Simulation summary

optB88-vdW//r²SCAN+rVV10 run on bare copper(111), H2 adsorbed on a full inhibitor layer of ethanethiol (bound by EtSH → C2H5S* + ½ H2; 6.1 per nm²), simulation cell cross-section 1.48 nm² (remark: r2SCAN+rVV10 missed its lab check on layers' densities and losses) finished: molecular adsorption energy (negative if bound) = -0.05 eV
rev-vdW-DF2//r²SCAN+rVV10 run on amorphous Al₂O₃ surface with an OH density of 7.2 nm⁻², MoCl5 adsorbed on a full inhibitor layer of butyltrihydroxysilane (bound by Si(nBu)(OH)3 + OH* → SiC4H11O3* + H2O; 3.6 per nm²), less one molecule per cell,, simulation cell cross-section 1.11 nm² (remark: not checked against measurements; includes a rearrangement of the surface; one patch of a glass that a learned potential made; the reference layer relaxed to a lower form; the slab has a lower form) finished: molecular adsorption energy (negative if bound) = -1.05 eV
r²SCAN+rVV10 run on amorphous TiO₂ surface with an OH density of 4.1 nm⁻², tricarbonyl(trimethylenemethane)ruthenium adsorbed on a full inhibitor layer of aniline (bound by aniline + OH* → C6H6N* + H2O; 2.7 per nm²), less one molecule per cell,, simulation cell cross-section 1.46 nm² (remark: not checked against measurements; one patch of a glass that a learned potential made) finished: molecular adsorption energy (negative if bound) = -0.77 eV
ωB97M-V//r²SCAN+rVV10 run on amorphous HfO2 with 6.7 OH per nm², (cyclopentadienyl)tris(dimethylamido)hafnium adsorbed on a full inhibitor layer of 2,2,6,6-tetramethyl-3,5-heptanedione (enol) (bound by Hthd + OH* → C11H19O2* + H2O; 1.7 per nm²), 1.19 nm² cell (remark: not checked against measurements; one patch of a glass that a learned potential made) finished: molecular adsorption energy (negative if bound) = -0.89 eV
r²SCAN+rVV10 run on bare TiN(100), dichlorobis(cyclopentadienyl)hafnium adsorbed, 1.16 nm² cell (remark: not checked against measurements) finished: molecular adsorption energy (negative if bound) = -1.32 eV
HSE06-D3(BJ)//r²SCAN+rVV10 run on amorphous SiO₂ surface with an OH density of 4.1 nm⁻², MoCl5 adsorbed on a full inhibitor layer of butylphosphonic acid (bound by BuPO3H2 + OH* → PC4H10O3* + H2O; 3.4 per nm²), less one molecule per cell,, simulation cell cross-section 1.45 nm² (remark: not checked against measurements; one patch of a glass that a learned potential made; the slab has a lower form) finished: molecular adsorption energy (negative if bound) = -1.83 eV
r²SCAN+rVV10 run on Ru(0001) slab carrying a complete H adlayer in the fcc hollows, HfCl4 adsorbed, simulation cell cross-section 1.01 nm² (remark: not checked against measurements) finished: molecular adsorption energy (negative if bound) = -0.50 eV
optB88-vdW//r²SCAN+rVV10 run on bare W(110), bis(diethylamino)silane adsorbed, 1.13 nm² cell (remark: not checked against measurements; crowded by its periodic images) finished: molecular adsorption energy (negative if bound) = -3.40 eV
optB88-vdW//r²SCAN+rVV10 run on a-Si₃N₄ slab terminated by NH₂ (4.3 nm⁻²) and NH (4.3 nm⁻²), MoO2Cl2 adsorbed on a full inhibitor layer of butanoic acid (bound by nPrCOOH + NH2* → C4H7O2* + NH3; 4.3 per nm²), simulation cell cross-section 1.16 nm² (remark: not checked against measurements; one patch of a glass that a learned potential made; the slab has a lower form) finished: molecular adsorption energy (negative if bound) = -0.98 eV
r²SCAN+rVV10 run on bare molybdenum(110), MoO2Cl2 adsorbed on a full inhibitor layer of trimethoxy(propyl)silane (bound by Si(nPr)(OMe)3 → SiC5H13O2* + CH2O* + ½ H2; 2.0 per nm²), less one molecule per cell,, simulation cell cross-section 1.54 nm² (remark: not checked against measurements) finished: molecular adsorption energy (negative if bound) = -5.41 eV